At the r2SCAN level, 4H-SiC:Al ([Al] = 10^17.4 cm⁻³, growth temperature 1525 °C, anion share 1) shows a log10 of the free hole concentration p in cm⁻³ of 17.02 and a dopant chemical potential relative to saturation of -1.55 eV.